DFT results

When substitutional fluorine on the oxygen site paired with substitutional scandium on the hafnium site in HfO2 (Pca21) (charge +1, spin 1/2, on the O site with 3 Hf at a mean 2.10 Å, about C1 symmetry, nucleus: O with 2 Hf at 2.14 to 2.24 Å and 1 Sc at 2.27 Å, with the most spin) is calculated with HSE06 (remark: a lower, rearranged state exists; the electron may be partly the host's own), the principal ¹⁷O hyperfine value (smallest in size) is 72.6 MHz, the principal ¹⁷O hyperfine value (middle in size) is 73.8 MHz, the principal ¹⁷O hyperfine value (largest in size) is -290 MHz and the core-polarization part of the isotropic ¹⁷O hyperfine coupling is 103 MHz.
We ran HSE06 on substitutional aluminum on the silicon site paired with an oxygen antisite on the nitrogen site in sinoite (Si2N2O) (charge +1, spin 1/2, about C1 symmetry, nucleus: O with 2 Si at 1.61 to 1.64 Å, 2.72 Å from the atom with the most spin) and found that its principal ¹⁷O hyperfine value (smallest in size) is 2.10 MHz, its principal ¹⁷O hyperfine value (middle in size) is 2.22 MHz, its principal ¹⁷O hyperfine value (largest in size) is -14.6 MHz and its core-polarization part of the isotropic ¹⁷O hyperfine coupling is 4.45 MHz.
When substitutional lithium on the magnesium site in B1 MgO (charge +1, spin 1, about Cs symmetry, nucleus: O with 5 Mg at 2.12 to 2.23 Å and 1 Li at 2.31 Å, with the most spin, mean of 2 alike) is calculated with HSE06 (remark: HSE06, which gave the structure, may spread the hole too far), the principal ¹⁷O hyperfine value (smallest in size) is 28.4 MHz, the principal ¹⁷O hyperfine value (middle in size) is 30.5 MHz, the principal ¹⁷O hyperfine value (largest in size) is -114 MHz and the core-polarization part of the isotropic ¹⁷O hyperfine coupling is 41.0 MHz.
We ran HSE06 on substitutional carbon on the oxygen site paired with substitutional silicon on the hafnium site in ordered Hf0.5Zr0.5O2 (Pc) (polar orthorhombic phase, Hf and Zr in alternate (001) planes, charge -1, spin 1/2, on the O site with 2 Hf and 2 Zr at a mean 2.19 Å, about C1 symmetry, nucleus: O with 2 Hf at 2.07 to 2.12 Å and 1 Zr at 2.14 Å, 4.39 Å from the atom with the most spin) (remark: this charge is never the stable one) and found that its principal ¹⁷O hyperfine value (smallest in size) is -6.58 MHz, its principal ¹⁷O hyperfine value (middle in size) is -6.61 MHz, its principal ¹⁷O hyperfine value (largest in size) is -13.4 MHz and its core-polarization part of the isotropic ¹⁷O hyperfine coupling is 1.73 MHz.
We ran HSE06 on substitutional gallium on the silicon site paired with substitutional phosphorus on the silicon site in alpha-quartz SiO2 (P3221) (charge +1, spin 1/2, about C1 symmetry, nucleus: O with 1 Si at 1.60 Å and 1 Ga at 1.75 Å, 2.92 Å from the atom with the most spin) (remark: HSE06, which gave the structure, may spread the hole too far) and found that its principal ¹⁷O hyperfine value (smallest in size) is 9.73 MHz, its principal ¹⁷O hyperfine value (middle in size) is 9.98 MHz, its principal ¹⁷O hyperfine value (largest in size) is -23.5 MHz and its core-polarization part of the isotropic ¹⁷O hyperfine coupling is 9.22 MHz.
When substitutional iridium on the aluminum site in α-Al2O3 (R-3c) (charge -2, spin 1, about C3 symmetry, nucleus: O with 3 Al at 1.78 to 1.91 Å and 1 Ir at 2.32 Å, 2.32 Å from the atom with the most spin, mean of 3 alike) is calculated with HSE06 (remark: this charge is never the stable one), the principal ¹⁷O hyperfine value (smallest in size) is -33.7 MHz, the principal ¹⁷O hyperfine value (middle in size) is -33.8 MHz, the principal ¹⁷O hyperfine value (largest in size) is -52.2 MHz and the core-polarization part of the isotropic ¹⁷O hyperfine coupling is 4.18 MHz.
When substitutional chlorine on the oxygen site paired with an interstitial fluorine atom in monoclinic ZrO2 (charge +1, spin 1/2, on the O site with 3 Zr at a mean 2.09 Å, about C1 symmetry, nucleus: O with 3 Zr at 2.18 to 2.37 Å and 1 Cl at 2.21 Å, with the most spin) is calculated with HSE06 (remark: this charge is never the stable one), the principal ¹⁷O hyperfine value (smallest in size) is 52.4 MHz, the principal ¹⁷O hyperfine value (middle in size) is 53.3 MHz, the principal ¹⁷O hyperfine value (largest in size) is -268 MHz and the core-polarization part of the isotropic ¹⁷O hyperfine coupling is 93.4 MHz.
When substitutional tin on the hafnium site in hafnon (HfSiO4) (charge +1, spin 1/2, about C1 symmetry, nucleus: O with 1 Si at 1.60 Å and 2 Hf at 2.11 to 2.26 Å, 2.63 Å from the atom with the most spin) is calculated with HSE06, the principal ¹⁷O hyperfine value (smallest in size) is 3.36 MHz, the principal ¹⁷O hyperfine value (middle in size) is 3.49 MHz, the principal ¹⁷O hyperfine value (largest in size) is -9.56 MHz and the core-polarization part of the isotropic ¹⁷O hyperfine coupling is 3.41 MHz.
When substitutional platinum on the titanium site in rutile (TiO2) (charge +2, spin 1, about C1 symmetry, nucleus: O with 1 Pt at 1.96 Å and 2 Ti at 1.97 to 1.99 Å, 2.52 Å from the atom with the most spin, mean of 2 alike) is calculated with HSE06, the principal ¹⁷O hyperfine value (smallest in size) is 2.97 MHz, the principal ¹⁷O hyperfine value (middle in size) is 5.57 MHz, the principal ¹⁷O hyperfine value (largest in size) is -13.1 MHz and the core-polarization part of the isotropic ¹⁷O hyperfine coupling is 3.87 MHz.
We ran HSE06 on substitutional technetium on the gallium site in β-Ga2O3 (C2/m) (charge +1, spin 3/2, on the Ga site with 6 O at a mean 2.00 Å, about Cs symmetry, nucleus: O with 2 Ga at 1.86 to 1.99 Å and 1 Tc at 1.97 Å, 1.97 Å from the atom with the most spin, mean of 2 alike) and found that its principal ¹⁷O hyperfine value (smallest in size) is -1.35 MHz, its principal ¹⁷O hyperfine value (middle in size) is 4.56 MHz, its principal ¹⁷O hyperfine value (largest in size) is -8.75 MHz and its core-polarization part of the isotropic ¹⁷O hyperfine coupling is 3.40 MHz.
We ran HSE06 on substitutional aluminum on the silicon site in zircon (ZrSiO4) (charge 0, spin 1/2, about Cs symmetry, nucleus: O with 1 Al at 1.82 Å and 2 Zr at 2.22 to 2.36 Å, with the most spin) (remark: a lower, rearranged state exists) and found that its principal ¹⁷O hyperfine value (smallest in size) is 77.8 MHz, its principal ¹⁷O hyperfine value (middle in size) is 79.9 MHz, its principal ¹⁷O hyperfine value (largest in size) is -299 MHz and its core-polarization part of the isotropic ¹⁷O hyperfine coupling is 106 MHz.
We ran HSE06 on substitutional titanium on the lanthanum site in A-La2O3 (charge 0, spin 1/2, about Cs symmetry, nucleus: O with 1 Ti at 1.98 Å and 3 La at 2.36 to 2.37 Å, 1.98 Å from the atom with the most spin) and found that its principal ¹⁷O hyperfine value (smallest in size) is 6.31 MHz, its principal ¹⁷O hyperfine value (middle in size) is 6.89 MHz, its principal ¹⁷O hyperfine value (largest in size) is -11.4 MHz and its core-polarization part of the isotropic ¹⁷O hyperfine coupling is 3.05 MHz.